* zincite (ZnO), C substituting for O: DD-RSH-CAM (remark: this charge state isn't settled) nearest-neighbour distance d$_{NN}$ of C (neighbour: O), charge +6 1.26 Å, off-center distance of the C dopant, charge state +6 2.13 Å